DFT results

crystal & system & method & remark & transition-state C–H bond length for the bond being broken [Å] & absolute value of the transition-state imaginary frequency, frozen slab [cm^-1] & net adsorbate charge at the transition state from Bader analysis [e] & zero-point vibrational energy correction to the forward reaction barrier [eV] \\
\hline
reaction Ru(Me-amd)2(CO)2* → Ru(CH3NC(CH3)NCH2)(Me-amd)(CO)2* + H* on Ru(0001) precovered with 4.4 C2H5 per nm² & 1.59 nm² cell, Me-amd: N,N'-dimethylacetamidinate & rev-vdW-DF2 & the layer rearranges into a higher form than its reference, and a lower one may exist; the search may have missed a lower arrangement of the layer & 1.49 & 974 & -1.26 & -0.17 \\